ScInAl₂N₄ (P3m1, no. 156), (11-20)-plane biaxial strain: -2.25%, cell clamped out of plane | GW (G₀W₀@PBE) | calculated smallest direct gap: 2.807 eV